Simulation summary

| Compound | Functional | Calculated band gap Eg of the bottom layer [eV] | Calculated band gap Eg of the top layer [eV] |
|---|---|---|---|
| monolayer GaSe stacked on monolayer BiClTe | HSE06 with r2SCAN's spin-orbit shift | 1.54 | 2.98 |
| monolayer Mo0.25W0.75S2 stacked on monolayer WTe2 | HSE06 with r2SCAN's spin-orbit shift | 1.14 | 2.05 |